Computed values

BEEF-vdW predicts that CoZn6Pd in P4/mmm (at 20 GPa) has a volume of 12.3 Å^3/atom.
PET-OMat-S (machine-learned potential) predicts that GaIn₂RbI₄ in P2/m has a volume of 44.3 Å^3/atom.
PBEsol predicts that CoNaCs₂C₆N₆ in Fm3̄m (biaxially strained by +3.6% in the (001) plane, cell otherwise fixed) (remark: doubtful) has a CBM effective mass of 5.78 m₀.
PET-OMAD-S (machine-learned potential) gives Sc₂YP₃ in I4/mmm a volume of 19.5 Å^3/atom.
rMS-RPBEl gives HfZrCo2Zn2 in Amm2 a DOS near EF (about ±0.2 eV) of 0.550 states/eV per atom.
MEAM (force field) predicts that Ni₃FeCo₂ in P4/mmm has a bulk modulus K of 196 GPa.
r²SCAN gives PbSn₃O₈ in Immm a volume of 12.6 Å^3/atom.
HSE06 predicts that In₃YLa₂S₆ in C2/m (+1.5% (010) biaxial strain) has a cell parameter a of 7.313 Å, a unit-cell parameter b of 12.35 Å, a c-axis length of 7.952 Å, a mass density of 4.388 g/cc, a mean nearest-neighbour distance of 2.903 Å and a shortest center-to-vertex distance in the S coordination polyhedron of 2.759 Å.
LDA gives PbCaK₂Br₆ in Fm3̄m a directionally averaged hole effective mass (harmonic mean) of 1.132 m₀.
PBEsol predicts that Li2TaBiO6 in R3 has a volume of 11.0 Å^3/atom.
PBEsol gives Co₈MoW₂Ti in P3m1 a calculated bandgap of 0.00 eV.
PBEsol predicts that ordered W₀.₇₅Mo₀.₂₅Si₂ in Cmmm (+2.4% (010) biaxial strain) has a DOS near EF (about ±0.4 eV) of 0.134 states/eV per atom, an energy difference ΔE with respect to the unstrained lattice of 23.64 meV/atom and a mean in-plane normal stress in the tension-positive convention of 11.41 GPa.
evGW0@r²SCAN predicts that Bi₂Ag₂O₂SSe in P4mm has a calculated Eg (direct) of 1.387 eV.
r²SCAN+rVV10 predicts that ordered NiBr₀.₅Cl₁.₅ in P1̄ (P1̄ ordered phase, 43% dissimilar pairs) has a ΔHf of -0.70 eV/atom.
MS-PBEl predicts that Al₂Ta₅C₃ in R3̄m has a DOS near EF (about ±0.2 eV) of 0.187 states/eV per atom.
LDA predicts that nickel hexathiohypodiphosphate (NiPS₃) in C2/m (+2% uniaxial deformation along [100]) has a magnetic moment of 0.00 μB per atom.